Simulation summary

atomic I adsorbed on Si-terminated tetragonal MoSi2(112) was studied in optB88-vdW//rev-vdW-DF2 (remark: the same calculation in rev-vdW-DF2 missed its lab check on binding energies), where its harmonic-oscillator adsorption free energy at 10 Pa, 200 °C equals -1.74 eV, its harmonic-oscillator adsorption free energy at 10 Pa, 300 °C equals -1.54 eV and its harmonic-oscillator adsorption free energy at 10 Pa, 400 °C equals -1.33 eV.
Within rev-vdW-DF2, the reaction COH* → CO* + H* on Mo(321) (remark: this method missed its lab check) is found to have an activation energy (E_a) relative to the adsorbed reactant state of 0.48 eV.
Within hybrid DFT (HSE06), a zirconium–vacancy defect pair (ZrSi–VO) in α-quartz SiO2 (charge +1, spin 1/2, about C1 symmetry, nucleus: O with 2 Si at 1.60 to 1.61 Å, 3.83 Å from the atom with the most spin) (remark: this charge is never the stable one) is found to have a ¹⁷O principal hyperfine coupling constant (smallest in magnitude) of -2.24 MHz, a principal component of A(¹⁷O) with the second-largest magnitude of -2.30 MHz, a largest-magnitude principal value of the ¹⁷O hyperfine tensor of -4.35 MHz and a core-polarization contribution to the ¹⁷O isotropic hyperfine coupling constant of 0.45 MHz.
Within r²SCAN+rVV10, one Zr atom on unsupported perfect graphene (transition state for permeation through the layer) is found to have a perpendicular distance from the mid-plane of the sheet of 0.42 Å, a net atomic charge of Zr from Bader analysis of 2.05 e, a r_min(Zr–C) of 2.03 Å and a deformation energy, E_def, of the 2D sheet of 13.94 eV.
Antisite zirconium on the silicon sublattice (ZrSi) in Si2 Zr1 (Cmcm, No. 63) (Wyckoff multiplicity 4, site symmetry m2m, lowest such form found) was studied in RPBE + dilute-defect thermodynamics with r²SCAN vibrations (remark: not checked against measurements), where its log₁₀ of the thermal-equilibrium defect concentration per lattice site at 400 °C at exact stoichiometry equals -25.8, its log₁₀ of the thermal-equilibrium defect concentration per lattice site at 400 °C for an 0.2 at.% Si excess equals -33.4 and its log₁₀ of the thermal-equilibrium defect concentration per lattice site at 400 °C for an 0.2 at.% Zr excess equals -10.4.
A Ga atom (bonded to 4 O at 1.82 to 1.87 Å) in amorphous In-Ga-Zn oxide (In:Ga:Zn = 2:1:1) (defect-free, quenched sample 5) was studied in r²SCAN with semicore states (remark: such values missed their lab check; a learned potential made the glass), where its gallium-71 quadrupolar coupling C_Q equals -7.0 MHz.
Within ωB97M-V//PBE0-D3(BJ), the gas-phase reaction Ta(NtBu)F3 → Ta(NtBu)F2 + F is found to have an enthalpy of bond dissociation at 298 K of 621.9 kJ/mol, a Gibbs energy change on reaction at 298 K and 1 bar of 573 kJ/mol, a Gibbs energy change on reaction at 500 K and 1 bar of 539 kJ/mol and a Gibbs energy change on reaction at 700 K and 1 bar of 507 kJ/mol.
PtTe (R-3m) (r2SCAN structure) was studied in HSE06 + Boltzmann transport with a constant mean free path (remark: not checked against measurements; without dispersion, so weakly bound layers or chains may lie too far apart), where its transverse orbital magnetoresistance Δρ/ρ at Bλ = 100 T nm (averaged over three axes) equals 0.70 %, its transverse orbital magnetoresistance Δρ/ρ at Bλ = 1000 T nm (averaged over three axes) equals 24 %, its orbital contribution to the longitudinal magnetoresistance at Bλ = 100 T nm, averaged over x, y and z equals 0.53 % and its orbital contribution to the longitudinal magnetoresistance at Bλ = 1000 T nm, averaged over x, y and z equals 22 %.
Within transition-state theory on rev-vdW-DF2//r²SCAN+rVV10 (no better than guessing on published processes), the initial uptake of tetrakis(dimethylamido)molybdenum after the inhibitor acetic acid (100 Pa; a full layer wherever it stays) on bare TiN(100) versus amorphous SiO2 with 4.1 OH per nm² (precursor at 10 Pa) (remark: this method missed its lab check on sticking probabilities; first steps on ideal surfaces, not a film's selectivity; one patch of a glass that a learned potential made; the limits are for a further step that takes 1 s or no time; the slab has a lower form; this approach missed its lab check on selectivity; uptake on SiO2 is rough; uptake on TiN(100) may be too low) is found to have a lower-bound log₁₀ uptake-rate ratio, TiN(100)/SiO2, at 150 °C of -35.2 and a log10 of the TiN(100)/SiO2 uptake rate ratio, upper limit, at 150 °C of -31.5.
Ru(dmbd)(CO)3 adsorbed on Al-terminated RuAl(100) precovered with 14.9 Al per nm² (1.61 nm² cell, dmbd: 2,3-dimethylbutadiene) was studied in rev-vdW-DF2 (remark: this method missed its lab check on clean surfaces; an adsorbed state may be short-lived; the layer is metastable), where its adsorption energy, with more negative values meaning stronger binding equals -0.93 eV and its coverage-induced change in adsorption energy from the clean surface (positive if weaker) equals 0.35 eV.
Dissolved Si in TiN (Fm-3m) (rich limits set by the pure elements or spontaneous vacancies, ignoring other compounds) was studied in PBEsol on r²SCAN geometries (remark: the same calculation in r2SCAN missed its lab check), where its Q (V_Ti mechanism, equilibrium, Ti-rich, from the most stable site) equals 6.04 eV, its activation energy for N-vacancy-mediated diffusion at equilibrium under Ti-rich conditions, referenced to the most stable site equals 4.09 eV, its activation energy for Ti-vacancy-mediated diffusion at equilibrium under N-rich conditions, referenced to the most stable site equals 3.50 eV and its Q (V_N mechanism, equilibrium, N-rich, from the most stable site) equals 11.71 eV.
Within DFT (PBEsol), interstitial N at the 60° dislocation with Burgers vector b = 1/2⟨110⟩ in Al (Fm-3m, No. 225) (Burgers vector b = 1/2⟨110⟩, ξ = ⟨110⟩, glide on (111), linear defect density of 1 per 8.5 Å) (remark: the same calculation in r2SCAN missed its lab check) is found to have a binding energy to the dislocation (positive = attractive) of 0.31 eV.
gaseous AlH(NEt2) (name: (diethylamido)hydridoaluminium) was studied in r²SCAN-D4//ωB97X-D3(BJ) (remark: not checked against measurements), where its vertical IP equals 7.33 eV, its adiabatic ionization potential equals 6.17 eV, its electron affinity (vertical) equals 0.42 eV, its AEA equals 0.93 eV and its vertical detachment energy of the anion equals 1.20 eV.
Within r²SCAN+rVV10, wurtzite AlN with substitutional Be on 6.25% of cations, charge-compensated by N vacancies on 2.08% of the N sublattice (zero external stress, single Al45Be3N47 SQS cell, concerted ferroelectric switching via layered hexagonal geometry) is found to have an average displacement of the anions with respect to the cations of 1.151 Å and a path-averaged dynamical charge of the anion of -2.97 e.
Within rev-vdW-DF2, the reaction dmbd* → CH3C(CH)C(CH2)CH3* + H* on Ru(10-11) (dmbd: 2,3-dimethylbutadiene) (remark: this method missed its lab check) is found to have an activation energy (E_a) relative to the adsorbed reactant state of 0.31 eV and a transition-state energy referenced to the vapor-phase reactant of -2.44 eV.
Within hybrid DFT (HSE06), the N-for-O substitution in amorphous In-Zn oxide with 1 In to every 1 Zn (at an O site originally bonded to Zn at 1.96 Å, In at 2.09 Å, In at 2.14 Å, Zn at 2.22 Å, Fermi level at the conduction band minimum, against ½N2 and ½O2) (remark: a learned potential made the glass; not checked against measurements, and a related check on crystals missed; a single hole may be bound too weakly; one site in one model) is found to have an E_f (q = 0) of 4.58 eV.